First-principles data

| formula | symmetry | functional | lattice constant a [Å] | lattice constant c [Å] | density [g/cm³] | mean distance to the nearest neighbour [Å] | mean spacing of the layers [Å] |
|---|---|---|---|---|---|---|---|
| ScGe₂SbS₅ | P3m1 | rev-vdW-DF2 | 3.808 | 15.31 | 4.079 | 2.628 | 15.31 |